Simulation summary

pyrochlore La2Ti2O7; DFT-r2SCAN; unit-cell edge length a 10.43 angstrom; volumetric mass density 5.685 g/cm³; mean NN distance 2.065 angstrom; average nearest-neighbor distance around Ti (CN = 6) 1.992 angstrom; vs measured: La2Ti2O7 (monoclinic layered perovskite, P21): density 5.78 g/cm³ (theoretical density from unit cell)
O4 Ta1 Y1 [P21/c]; MACE-MPA-0 (machine-learned potential); Debye temperature from elastic constants 492.3 K
Cd1 Hg1 S1 Se1(11-20) surface [R3m], 4.2 Å thick film; HSEsol; calculated min. direct gap 2.455 eV
Al3 As2 P1 [I-4m2], neutral aluminum vacancy (next to 4 As), vs. pure elements, 30 atoms/cell; SevenNet-l3i5 (machine-learned potential); E_f 2.44 eV
HfTi2 [C2/m], (100) surface, 7.3 Å film; DFT-PBEsol; E_vac − EF 4.59 eV
Al2 In3 P5 [R3m]; DFT-PBE; atomic volume 24.1 A^3/atom
Ga1 Se1 Te1 Tl1 [Fmmm]; HSEsol; calculated VBM–CBM gap 0.67 eV
Hf2ZrS4Se2 [C2/m], sheet, 1 layer; PET-OMAD-S+D3(BJ) (machine-learned potential); cleavage energy 0.67 J/m2